Calculated properties

Be-doped GaN in the planar-constrained layered hexagonal phase (18.8% cation substitution, compensating vacancies at 6.25% of N sites) (fully relaxed, single Ga39Be9N45 SQS) was studied in r²SCAN+rVV10, where its volume per cation site equals 21.10 Å³ and its c/a ratio equals 1.389.
Y/Nb co-substituted Pca2₁ HfO2 (Y on 12.5% of cation sites, Nb on 12.5% of cation sites) (all stresses relaxed to zero, one SQS model Hf24Y4Nb4O64, homogeneous (not domain-wall) switching with polar and spacer layers swapped) was studied in r²SCAN+rVV10 (remark: another path to the same state is lower), where its volume per cation site (at the transition state) equals 35.65 Å³ and its computed band gap (at the transition state) equals 3.96 eV.
Si-substituted ZrO2 in the antipolar orthorhombic Pbca structure (3.12% of cation sites) with uncompensated vacancies on 1.56% of the O sublattice (fully relaxed, single Zr31SiO63 SQS) was studied in r²SCAN+rVV10, where its volume per cation site equals 33.70 Å³.
planar-constrained hexagonal h-Al0.75Sc0.25N with 8.33% of the cations replaced by La (fully relaxed, single Al32Sc12La4N48 SQS) was studied in r²SCAN+rVV10, where its volume per cation site equals 23.05 Å³ and its c/a ratio equals 1.253.
tetragonal (P42/nmc) ZrO2 with Ti on 6.25% of the cation sites (clamped to the polar phase's (001) plane at -2% biaxial strain, in its own lowest orientation, one quasi-random Zr30Ti2O64 cell) was studied in r²SCAN+rVV10, where its volume per cation site equals 33.38 Å³ and its mean in-plane stress (positive if tensile) equals -3.0 GPa.
Within r²SCAN+rVV10, planar-constrained hexagonal h-GaN with 8.33% of the cations replaced by Gd (ε_xx = ε_yy = 0% referred to the wurtzite phase's (0001) plane, one SQS realization, Ga44Gd4N48) is found to have a volume per cation site of 23.35 Å³, a c/a ratio of 1.593 and a mean in-plane stress (positive if tensile) of -15.8 GPa.
Within r²SCAN+rVV10, P42/nmc-phase Hf0.5Zr0.5O2 whose cation sites are 6.25% Ca and whose O sites are 3.12% vacant, the vacancies compensating the dopant (epitaxial constraint: polar phase (111), biaxial strain +2%, orientation of lowest energy for this phase, 1 SQS, Hf15Zr15Ca2O62) (remark: the tetragonal cell is distorted, and is tetragonal only on average) is found to have a volume per cation site of 34.09 Å³ and a mean in-plane stress (positive if tensile) of 3.8 GPa.
NaCl-type Al0.67Sc0.33N with Gd substituting 12.5% of the cations (fully relaxed, single Al26Sc16Gd6N48 SQS) was studied in r²SCAN+rVV10, where its volume per cation site equals 20.99 Å³.
tin-doped wurtzite Zn0.67Mg0.33O (2.08% of the cation sites) with 2.08% compensating cation vacancies (fully relaxed, one Zn30Mg16SnO48 SQS, uniform switching through the layered hexagonal (P6_3/mmc) structure) was studied in r²SCAN+rVV10, where its volume per cation site (at the transition state) equals 22.75 Å³, its c/a ratio (at the transition state) equals 1.359 and its computed band gap (at the transition state) equals 2.13 eV.
Within r²SCAN+rVV10, polar o-phase Hf0.5Zr0.5O2 (Pca2_1) doped with Al on 6.25% of cation sites, with 1.56% of the O sites vacant for charge compensation and a further 3.12% vacant uncompensated (zero stress, single Hf15Zr15Al2O61 SQS, homogeneous polarization switching via Pbcm, O ions crossing the cation planes) is found to have a volume per cation site (at the transition state) of 32.15 Å³ and a computed band gap (at the transition state) of 1.19 eV.
Within r²SCAN+rVV10, polar Pca2₁ orthorhombic HfO2 ((101) film, equibiaxial strain 0% (tensile positive)) is found to have a volume per cation site of 33.10 Å³, a mean polar displacement of the anions from their fluorite sites of 0.287 Å and a mean in-plane stress (positive if tensile) of 0.0 GPa.
NaCl-type Ga0.75Sc0.25N with Y substituting 16.7% of the cations (fully relaxed, single Ga28Sc12Y8N48 SQS) was studied in r²SCAN+rVV10, where its volume per cation site equals 21.89 Å³.
polar orthorhombic (Pca21) ZrO2 with Ca on 3.12% of the cation sites and compensating vacancies on 1.56% of the O sites ((111) film at -1% biaxial strain, one quasi-random Zr31CaO63 cell, lowest unconstrained path found for polarization reversal in 32 formula units) was studied in r²SCAN+rVV10, where its volume per cation site (at the transition state) equals 33.74 Å³ and its computed band gap (at the transition state) equals 4.29 eV.
Within r²SCAN+rVV10, P21/c HfO2 with 6.25% of the cations replaced by Y, charge-balanced by O vacancies at 1.56% site concentration (epitaxial constraint: polar phase (111), biaxial strain +1%, orientation of lowest energy for this phase, 1 SQS, Hf30Y2O63) is found to have a volume per cation site of 33.08 Å³ and a mean in-plane stress (positive if tensile) of -5.6 GPa.
polar orthorhombic (Pca21) HfO2 with Al on 3.12% of the cation sites, Gd on 3.12% of the cation sites and compensating vacancies on 1.56% of the O sites (stress-free, one quasi-random Hf30AlGdO63 cell, uniform polarization reversal with the polar and spacer layers swapping roles) was studied in r²SCAN+rVV10 (remark: another path to the same state is lower; 4f levels left out), where its volume per cation site (at the transition state) equals 35.33 Å³ and its computed band gap (at the transition state) equals 4.28 eV.
Within r²SCAN+rVV10, P21/c ZrO2 with 6.25% of the cations replaced by Al, charge-balanced by O vacancies at 1.56% site concentration (epitaxial constraint: polar phase (001), biaxial strain +2%, orientation of lowest energy for this phase, 1 SQS, Zr30Al2O63) is found to have a volume per cation site of 34.95 Å³ and a mean in-plane stress (positive if tensile) of 0.6 GPa.